| formula | symmetry | functional | mass density [g/cm^3] | energy above the convex hull of competing phases [meV atom⁻¹] | cohesive energy (E_coh) [eV atom⁻¹] | observed |
|---|---|---|---|---|---|---|
| cubic PtGeSe | P213 | DFT (r2SCAN) | 10.34 | 22 | 4.62 | PtGeSe (orthorhombic, Pca21): density 10.52 g/cm³ (X-ray density) |